Computed values

tetragonal RaMn2Sb2 in I4/mmm by HSE → calculated lowest direct bandgap 1.25 eV, calculated E_gap with SO coupling 0.82 eV
orthorhombic Ca3Mg9Rh2 in Immm by r²SCAN → mean atoms-in-molecules (AIM) charge on Ca 1.26 e, mean atoms-in-molecules (AIM) charge on Mg 0.58 e, mean atoms-in-molecules (AIM) charge on Rh -4.51 e
monoclinic FeICl5 in C2/c by r2SCAN+U+rVV10 → saturation magnetic polarisation J_s 0.22 T
tetragonal Y2Ir4GaGe3 in P-4m2 by r²SCAN → mean atomic volume 17.7 Å³ per atom
monoclinic La3Co4Ni2 in C2/m by r²SCAN → magnetization M 0.00 μB per atom
orthorhombic TiPd2Zn in Pmmn by r²SCAN → interband imaginary permittivity ε″ at 0.5 eV 52, interband imaginary permittivity ε″ at 0.75 eV 38, interband imaginary permittivity ε″ at 1 eV 29, interband imaginary permittivity ε″ at 1.25 eV 31, interband imaginary permittivity ε″ at 1.5 eV 28, interband imaginary permittivity ε″ at 2 eV 22
Y2Ge5 in Pmmn by r²SCAN → interband imaginary permittivity ε″ at 0.5 eV 83, interband imaginary permittivity ε″ at 0.75 eV 38, interband imaginary permittivity ε″ at 1 eV 32, interband imaginary permittivity ε″ at 1.25 eV 30, interband imaginary permittivity ε″ at 1.5 eV 24, interband imaginary permittivity ε″ at 2 eV 17
rhombohedral Cs3La3CeS8 in R-3m by r2SCAN+rVV10 → EFG V_zz (Cs) -12.7 ×10²¹ V/m², quadrupole asymmetry parameter for cesium 0.32, unsigned quadrupole coupling constant (QCC) of Cs 1.05 MHz, highest Cs NQR frequency 0.224 MHz, EFG V_zz (La) 8.41 ×10²¹ V/m², quadrupole asymmetry parameter for lanthanum 0.15